Simulation summary

* Ga3In2AlN6 (space group Cm, no. 8): GGA-PBE density 5.889 g/cm³, mean distance to the nearest neighbour 1.968 Å, lattice constant a 5.753 Å, lattice constant b 9.969 Å, lattice constant c 5.407 Å, β of the conventional cell 90.07 °
* PtNiFe2Sr4O12 (space group I4/mmm, no. 139): SevenNet-l3i5 (machine-learned potential) (remark: doubtful: the cell and its end members may not have kept one structure) energy of mixing from Sr2FeNiO6 and Sr2FePtO6 in the P4/mmm structure -45.45 meV/atom
* L12 Ni3Mn, (111) facet, 4.0 Å thick film: GGA-PBEsol mean distance to the nearest neighbour 2.416 Å, distance between the film's outermost nuclei 2.227 Å, shortest distance between two atoms 2.394 Å
* ZnAs (space group Pbca, no. 61), Ga_Zn, 6.25% Ga-doped: GGA-PBE lattice constant a 5.767 Å, lattice constant b 7.348 Å, lattice constant c 7.677 Å, mean distance from the doped site to its 5 nearest neighbours 2.646 Å, change in volume per atom 0.942 %
* Hf2CSi (space group Imm2, no. 44), O_C, 1 out of 8: SevenNet-0 (machine-learned potential) substitution energy -2.99 eV
* Tl2TiF6 (space group P-3m1): HSE computed band gap 4.79 eV
* fcc NiH, (001) facet, 5.6 Å thick film: WC (remark: doubtful) density of states within about 0.2 eV of the Fermi level 0.618 states/eV per atom
* Al3B2P2As3 (space group R3m, no. 160), C_P (next to 1 B), 1 out of 6: GGA-PBE substitution energy 1.04 eV
* Al4GaAs3Sb2 (space group R3m, no. 160), (11-20) facet, 6.3 Å thick film: GGA-PBE ionization potential 5.08 eV
* W2Nb (space group I4/mmm, no. 139), (001) facet, 4.8 Å thick film: PET-OMat-S (machine-learned potential) surface energy 3.97 J/m2
* Mg3ZnS3O (space group Amm2), neutral Zn vacancy, 32-atom cell, from the pure elements: SevenNet-l3i5+D3(BJ) (machine-learned potential) formation energy 2.89 eV
* GaAlBi2 (space group P3m1): r²SCAN density of states within about 0.4 eV of the Fermi level 0.044 states/eV per atom
* GeC (space group R-3m), (11-20) surface, 6.5 Å film: PET-OMat-S (machine-learned potential) surface energy 1.46 J/m2
* TiReSi (space group P-62m), (10-10) surface, 13.7 Å film: r²SCAN (remark: doubtful: it includes the strain energy of another functional's geometry) surface energy 2.99 J/m2
* zinc-blende AlP (space group F-43m), (110) surface, 13.6 Å film: GGA-PBE mean distance to the nearest neighbour 2.360 Å, distance between the film's outermost nuclei 12.04 Å, shortest distance between two atoms 2.331 Å
* NiZrSi2 (space group Pmn2_1, no. 31): GGA-PBEsol volume 14.0 Å³/atom